polar orthorhombic (Pca21) HfO2 with Al on 6.25% of the cation sites and compensating vacancies on 1.56% of the O sites, (111) film at +1% biaxial strain, one quasi-random Hf30Al2O63 cell by r2SCAN+rVV10 => ECN(Al) 5.1, average bond distance of Al to its bonded neighbors 1.916 angstrom, ECN(Hf) 6.5, average bond distance of Hf to its bonded neighbors 2.126 angstrom, ECN(O) 3.3, average bond distance of O to its bonded neighbors 2.110 angstrom
wurtzite Al0.67Sc0.33N with Ca on 2.08% of the cation sites and Hf on 2.08% of the cation sites, stress-free, one quasi-random Al30Sc16HfCaN48 cell by r2SCAN+rVV10 => ECN(Al) 4.0, average bond distance of Al to its bonded neighbors 1.909 angstrom, ECN(Sc) 4.0, average bond distance of Sc to its bonded neighbors 2.077 angstrom, ECN(Ca) 3.9, average bond distance of Ca to its bonded neighbors 2.247 angstrom
layered hexagonal AlN alloyed with Mg and Sn (4.17% and 4.17% of the cation sublattice, respectively), flat layers imposed, zero external stress, random alloy modelled by one Al₄₄Mg₂Sn₂N₄₈ SQS by r2SCAN+rVV10 => ECN(Al) 4.6, average bond distance of Al to its bonded neighbors 1.948 angstrom, ECN(Mg) 4.8, average bond distance of Mg to its bonded neighbors 2.076 angstrom, ECN(Sn) 4.9, average bond distance of Sn to its bonded neighbors 2.068 angstrom
wurtzite-structure AlN with an overall cation-site B fraction of 25% and the dopants placed only in every other basal plane, supercell of Al₃₆B₁₂N₄₈, σ_ij = 0 for all components by r2SCAN+rVV10 => ECN(Al) 3.9, average bond distance of Al to its bonded neighbors 1.870 angstrom, ECN(B) 3.5, average bond distance of B to its bonded neighbors 1.604 angstrom, ECN(N) 3.3, average bond distance of N to its bonded neighbors 1.760 angstrom
wurtzite AlN with Sc on 41.7% of the cation sites, (0001) film at -2% biaxial strain, one quasi-random Al28Sc20N48 cell by r2SCAN+rVV10 => ECN(Al) 4.0, average bond distance of Al to its bonded neighbors 1.901 angstrom, ECN(Sc) 4.0, average bond distance of Sc to its bonded neighbors 2.061 angstrom, ECN(N) 3.8, average bond distance of N to its bonded neighbors 1.950 angstrom
wurtzite Al₀.₇₅Sc₀.₂₅N with 8.33% Y on the cation sublattice, (0001) film, -3% biaxial strain, one Al₃₂Sc₁₂Y₄N₄₈ SQS by r2SCAN+rVV10 => ECN(Al) 4.0, average bond distance of Al to its bonded neighbors 1.888 angstrom, ECN(Y) 4.0, average bond distance of Y to its bonded neighbors 2.177 angstrom, ECN(Sc) 3.9, average bond distance of Sc to its bonded neighbors 2.060 angstrom
layered hexagonal (held flat) Al0.67Sc0.33N with Ca on 12.5% of the cation sites and compensating vacancies on 4.17% of the N sites, stress-free, one quasi-random Al26Sc16Ca6N46 cell by r2SCAN+rVV10 => ECN(Al) 4.1, average bond distance of Al to its bonded neighbors 1.959 angstrom, ECN(Sc) 4.8, average bond distance of Sc to its bonded neighbors 2.130 angstrom, ECN(Ca) 4.2, average bond distance of Ca to its bonded neighbors 2.293 angstrom
rock salt Al0.75Sc0.25N with compensating vacancies on 4.17% of the cation sites and compensating vacancies on 4.17% of the N sites, stress-free, one quasi-random Al34Sc12N46 cell by r2SCAN+rVV10 => ECN(Al) 5.5, average bond distance of Al to its bonded neighbors 2.033 angstrom, ECN(Sc) 5.7, average bond distance of Sc to its bonded neighbors 2.155 angstrom, ECN(N) 5.4, average bond distance of N to its bonded neighbors 2.058 angstrom